DFT results

ZrFeCo (space group Imma); PBE; calculated energy band gap 0.00 eV